DFT results

Within HSE06, Cr on Ga's site in wurtzite GaN (P63mc) (charge -1, spin 2, about C3v symmetry, nucleus: Ga with 4 N at 1.91 to 1.96 Å, 3.19 Å from the atom with the most spin, mean of 3 alike) (remark: the isotropic part lacks core polarization) is found to have an A_iso(⁶⁹Ga) of 7.09 MHz and an axial hyperfine coupling constant b of ⁶⁹Ga (with A∥ = a + 2b) of 0.62 MHz.